Calculated properties

Compound & Space group & System & Method & Remark & Total energy with respect to the Cmm2 configuration with 58% unlike-atom pairs [meV per atom] \\
\hline
Sn4Zn4Te3Se5 & Cmm2 & Cmm2 order with 42% unlike pairs & BEEF-vdW & doubtful: it includes the strain energy of another functional's geometry & 0.669 \\